Computed values

compound & symmetry & method & result \\
\hline
V$_{2}$MnNiIr$_{2}$Al$_{2}$ & P$\bar{4}$m2, tetragonal & DFT (r2SCAN) & N_3d(E$_{F}$) of V in states/(eV·V atom) 0.97; N_3d(E$_{F}$) of Mn in states/(eV·Mn atom) 0.95; N_3d(E$_{F}$) of Ni in states/(eV·Ni atom) 0.56; N_5d(E$_{F}$) of Ir in states/(eV·Ir atom) 0.45; N_3p(E$_{F}$) of Al in states/(eV·Al atom) 0.20 \\
Ba$_{2}$Pt$_{4}$AuAs$_{3}$ & P$\bar{4}$m2, tetragonal & DFT (r2SCAN) & N_5d(E$_{F}$) of Ba in states/(eV·Ba atom) 0.33; N_5d(E$_{F}$) of Pt in states/(eV·Pt atom) 0.39; N_5d(E$_{F}$) of Au in states/(eV·Au atom) 0.11; N_4s(E$_{F}$) of As in states/(eV·As atom) 0.042; N_4p(E$_{F}$) of As in states/(eV·As atom) 0.44 \\
Ba$_{3}$Pd$_{2}$ScO$_{9}$ & P$\bar{3}$m1, trigonal & DFT (r2SCAN) & N_5d(E$_{F}$) of Ba in states/(eV·Ba atom) 0.080; N_4d(E$_{F}$) of Pd in states/(eV·Pd atom) 1.09; N_3d(E$_{F}$) of Sc in states/(eV·Sc atom) 0.037; N_2p(E$_{F}$) of O in states/(eV·O atom) 0.60 \\
La$_{6}$IrIn$_{2}$ & P$\bar{6}$2m, hexagonal & DFT (r2SCAN) & N_5d(E$_{F}$) of La in states/(eV·La atom) 1.10; N_4f(E$_{F}$) of La in states/(eV·La atom) 0.11; N_5d(E$_{F}$) of Ir in states/(eV·Ir atom) 0.23; N_5s(E$_{F}$) of In in states/(eV·In atom) 0.046; N_5p(E$_{F}$) of In in states/(eV·In atom) 0.59 \\
NiPt$_{2}$O$_{2}$(AsO$_{4}$) & C2/c, monoclinic & r2SCAN+U & N_3d(E$_{F}$) of Ni in states/(eV·Ni atom) 0.023; N_5d(E$_{F}$) of Pt in states/(eV·Pt atom) 0.18; N_4s(E$_{F}$) of As in states/(eV·As atom) 0.065; N_4p(E$_{F}$) of As in states/(eV·As atom) 0.044; N_2p(E$_{F}$) of O in states/(eV·O atom) 0.099 \\
TaRuZn & Cmcm, orthorhombic & DFT (r2SCAN) & N_5d(E$_{F}$) of Ta in states/(eV·Ta atom) 0.45; N_4d(E$_{F}$) of Ru in states/(eV·Ru atom) 0.27; N_3d(E$_{F}$) of Zn in states/(eV·Zn atom) 0.012 \\
LaAu$_{2}$Sn & P6$_{3}$/mmc, hexagonal & DFT (r2SCAN) & N_5d(E$_{F}$) of La in states/(eV·La atom) 0.76; N_4f(E$_{F}$) of La in states/(eV·La atom) 0.078; N_5d(E$_{F}$) of Au in states/(eV·Au atom) 0.10; N_5s(E$_{F}$) of Sn in states/(eV·Sn atom) 0.049; N_5p(E$_{F}$) of Sn in states/(eV·Sn atom) 0.66 \\
Sr2PdSi3 & P6/mmm & DFT (r2SCAN) & N_4d(E$_{F}$) of Sr in states/(eV·Sr atom) 0.28; N_4d(E$_{F}$) of Pd in states/(eV·Pd atom) 0.17; N_3p(E$_{F}$) of Si in states/(eV·Si atom) 0.35 \\